Calculations on the reaction Al(iBu)3 → Al(iBu)2* + iBu* (Al(iBu)3 = triisobutylaluminium) at a full inhibitor layer of butanethiol (bound by BuSH → C4H9S* + ½ H2; 6.1 per nm²) on bare tungsten(110) (1.48 nm² periodic slab, gas held at 10 Pa) with transition-state theory on optB88-vdW//r2SCAN+rVV10 (remark: not checked against measurements; from a constrained structure, not a true saddle; the final products' energy is unknown; with estimated vibrations) yield a lg(r_net / s⁻¹) per site, competing pathways excluded, T = 150 °C of -133.8, a lg(r_net / s⁻¹) per site, competing pathways excluded, T = 250 °C of -109.0 and a lg(r_net / s⁻¹) per site, competing pathways excluded, T = 350 °C of -92.1.
Calculations on the reaction Hf(NO3)4 → Hf(NO3)3* + NO3* at a full inhibitor layer of (dimethylamino)trimethylsilane (bound by SiMe3(NMe2) + H* → SiC3H9* + C2H7N; 2.5 per nm²) on a-HfO2 (6.7 OH/nm²) (1.19 nm² periodic slab, gas held at 10 Pa) with transition-state theory on optB88-vdW//r2SCAN+rVV10 (remark: not checked against measurements; from a constrained structure, not a true saddle; one patch of a glass that a learned potential made; the top may be a constrained point on the way into the layer; the top of the way in, as none of the reaction's own was located; with estimated vibrations) yield an Arrhenius activation energy at 250 °C, relative to the adsorbed state of 0.61 eV, a log10 k_fwd (k_fwd in s⁻¹, adsorbed reactant) at 250 °C of 4.2, a base-10 logarithm of the reverse rate coefficient in s⁻¹ at 250 °C of 5.3 and a log10(r_fwd / s⁻¹) per site at 250 °C, reverse reaction neglected of -2.3.
With transition-state theory on r2SCAN+rVV10, we obtain for the reaction MoCl5 → MoCl4* + Cl* at a full inhibitor layer of phenylphosphonic acid (bound by PhPO3H2 → PC6H6O3* + ½ H2; 4.5 per nm²), less one molecule per cell, on bare TiN(100) (1.78 nm² cell, gas at 10 Pa) (remark: not checked against measurements; a product has no bond to the surface, and might desorb; each molecule is taken to wait as the bound ion; from a constrained structure, not a true saddle; the top may be a constrained point on the way into the layer; with estimated vibrations) a base-10 logarithm of the reverse rate coefficient in s⁻¹ at 400 °C of 6.6.
With transition-state theory on rev-vdW-DF2//r2SCAN+rVV10, we obtain for bis(cyclopentadienyl)dimethylhafnium adsorbed on a full inhibitor layer of aniline (bound by aniline → C6H6N* + ½ H2; 1.9 per nm²), less one molecule per cell, on bare ruthenium(0001) (simulation cell cross-section 1.57 nm²) (remark: not checked against measurements; with estimated vibrations) a kB T² d ln k_des/dT for molecular desorption at 250 °C of 1.51 eV, a log10 of the molecular desorption rate constant in s⁻¹ at 150 °C of 2.3, a log10 of the molecular desorption rate constant in s⁻¹ at 250 °C of 5.8 and a log10 of the molecular desorption rate constant in s⁻¹ at 350 °C of 8.1.
Calculations on the reaction CoCp(CO)2 → Co(C5H5)(CO)* + CO* (CoCp(CO)2 = dicarbonyl(cyclopentadienyl)cobalt) on bare molybdenum(110) (simulation cell cross-section 1.12 nm²) with r2SCAN+rVV10 yield a Co–C separation at the saddle point for the bond that breaks of 2.30 Å and a lower bound on the imaginary frequency along the reaction coordinate at the transition state of 137 cm-1.
With optB88-vdW//r2SCAN+rVV10, we obtain for TiI4 adsorbed on a full inhibitor layer of aniline (bound by aniline → C6H6N* + ½ H2; 5.4 per nm²), less one molecule per cell, on bare copper(111) (simulation cell cross-section 1.48 nm²) (remark: not checked against measurements) an energy change on adsorption of the intact molecule (negative if bound) of -0.64 eV.
With r2SCAN+rVV10, we obtain for the reaction O-H* + HfCl4 → O-HfCl3* + HCl at a full inhibitor layer of (tert-butyl)(dimethylamino)dimethylsilane (bound by SiMe2(tBu)(NMe2) + H* → SiC6H15* + C2H7N; 2.1 per nm²), less one molecule per cell, on a-SiO2 (4.1 OH/nm²) (simulation cell cross-section 1.45 nm²) (remark: one patch of a glass that a learned potential made; the slab has a lower form) an interatomic distance between the reacting hydrogen and chlorine atoms at the transition state of 1.37 Å, an interatomic distance between the reacting hafnium and oxygen atoms at the transition state of 2.06 Å, an interatomic distance between the reacting oxygen and hydrogen atoms at the transition state of 1.50 Å and an interatomic distance between the reacting hafnium and chlorine atoms at the transition state of 2.81 Å.
With transition-state theory on r2SCAN+rVV10, we obtain for the reaction Ru(tmm)(CO)3 → Ru(tmm)(CO)2* + CO (Ru(tmm)(CO)3 = tricarbonyl(trimethylenemethane)ruthenium) at a full inhibitor layer of butanethiol (bound by BuSH + NH2* → C4H9S* + NH3; 3.4 per nm²) on Si(100)-(2×1), with one NH2 and one H on each dimer, and every NH2 on the same side of the row (1.18 nm² cell, gas at 10 Pa) (remark: not checked against measurements; a higher saddle may lie on the way; with estimated vibrations) a log10 of the first-order pre-exponential factor for reaction of the adsorbed species in s⁻¹ at 250 °C of 13.7 and a log10 k_fwd (k_fwd in s⁻¹, adsorbed reactant) at 250 °C of -10.0.